DFT results

* SnPtS2Se2 (P2/m): rev-vdW-DF2 m_h* (harmonic average over directions) 0.251 m₀, Voigt–Reuss–Hill shear modulus 25.44 GPa, VRH-averaged elastic modulus E 62.99 GPa
* RbOH (Cmcm), +3% shear strain between [010] and [001]: TPSS (remark: doubtful: it relaxed to a cell whose proportions differ from the given one's by over 8%) m_h* (harmonic average over directions) 2.176 m₀, strain energy 0.106 meV per atom, τ 0.055 GPa
* K2NiF4-type distrontium titanate: GLLB-SC m_h* (harmonic average over directions) 1.778 m₀
* indium gallium aluminum nitride (InGa3Al2N6) (P3m1), under biaxial strain of +0.75% in the (0001) plane: PBE+D4 m_h* (harmonic average over directions) 0.692 m₀
* scandium indium aluminum nitride (ScInAl2N4) (I-4): PBE (remark: doubtful) m_h* (harmonic average over directions) 1.965 m₀
* Y2AlBN4 (Cm), at 10 GPa: PBE (remark: doubtful) m_h* (harmonic average over directions) 1.894 m₀
* Ti2N2O (Cmc2_1): r2SCAN (remark: doubtful) m_h* (harmonic average over directions) 1.848 m₀
* ZrCl4 (zirconium chloride) (P2/c), uniaxial strain ∥ [100]: -3%, transverse dimensions constant: r2SCAN+rVV10 (remark: doubtful) m_h* (harmonic average over directions) 1.707 m₀
* yttrium lutetium fluoride (YLu2F9) (P-3m1): PBEsol (remark: doubtful) m_h* (harmonic average over directions) 2.350 m₀
* yttrium zirconium oxide (Y2ZrO5) (Cmcm): PBEsol m_h* (harmonic average over directions) 1.662 m₀
* lanthanum scandium oxide (La3ScO6) (Cm): LDA m_h* (harmonic average over directions) 2.141 m₀
* TiGeO4 (Pmmm), uniaxial strain ∥ [100]: -1%: WC m_h* (harmonic average over directions) 1.823 m₀
* Sr2ScTaO6 (Amm2): PBE (remark: doubtful) m_h* (harmonic average over directions) 1.512 m₀
* zirconium tin oxide (ZrSnO4) (Cmmm): PBE m_h* (harmonic average over directions) 1.792 m₀
* zinc lead sulfide (ZnPbS2) (Pmmn): LDA (remark: doubtful: the gap is so narrow that the bands may be inverted) m_h* (harmonic average over directions) 0.291 m₀
* lead hafnium titanium oxide (Pb2HfTiO6) (Pmm2): PBE (remark: doubtful) m_h* (harmonic average over directions) 0.552 m₀
* SnCSi2O8 (C2), at 6 GPa: LDA m_h* (harmonic average over directions) 2.710 m₀
* Si5GeN8 (Pm): GFN1-xTB (tight binding) m_h* (harmonic average over directions) 1.849 m₀
* C (Fd-3m): PBE m_h* (harmonic average over directions) 0.346 m₀ [measured: hole mass = 1.1 m_e (diamond, single crystal, 1e+16 carriers per cm³, 300 K, type IIb, p-type, optical)]
* AlBN2 (Pmm2): rev-vdW-DF2 (remark: doubtful) m_h* (harmonic average over directions) 1.090 m₀
* InGaZnO4 (indium gallium zinc oxide) (R3m), uniaxial strain ∥ [11-20]: -1%: PBEsol (remark: doubtful) m_h* (harmonic average over directions) 0.997 m₀
* lead zinc selenide (Pb3ZnSe4) (P3m1): WC m_h* (harmonic average over directions) 0.524 m₀
* SrH2GeO4 (I-42d): r2SCAN m_h* (harmonic average over directions) 2.966 m₀
* MgYGaSnN4 (Pm): PBEsol m_h* (harmonic average over directions) 2.409 m₀, Voigt–Reuss–Hill shear modulus 44.34 GPa, VRH-averaged elastic modulus E 119.4 GPa
* InAl3PAs3 (Pm), -2.4% uniaxial strain along [001], other dimensions held: PBEsol m_h* (harmonic average over directions) 0.247 m₀, strain energy 5.465 meV per atom, uniaxial stress (tension positive) -3.047 GPa
* Ta2O5 (ditantalum pentoxide) (Cmmm), under biaxial strain of -0.5% in the (100) plane: PBE m_h* (harmonic average over directions) 2.207 m₀, strain energy 1.137 meV per atom, mean in-plane stress (negative in compression) -2.437 GPa
* GeSi3O8 (Cmmm), under biaxial strain of +1.6% in the (001) plane: PBE m_h* (harmonic average over directions) 1.343 m₀
* tin hafnium oxide (SnHf3O8) (Immm), lattice fixed to that of SnGe3O8: PBEsol m_h* (harmonic average over directions) 1.624 m₀
* scandium indium nitride (Sc4InN5) (R-3m), uniaxial strain ∥ [11-20]: -1%: LDA (remark: doubtful: the gap is so narrow that the bands may be inverted) m_h* (harmonic average over directions) 0.378 m₀
* ZnSiO3 (Imm2), -2% biaxial strain in the (010) plane: PBEsol+D3 m_h* (harmonic average over directions) 0.996 m₀
* SnGeSeTe (R3m): PBEsol (remark: doubtful) m_h* (harmonic average over directions) 0.189 m₀
* magnesium zinc tin oxide (MgZnSn2O6) (R3), under biaxial strain of +3% in the (11-20) plane: PBE (remark: doubtful) m_h* (harmonic average over directions) 2.370 m₀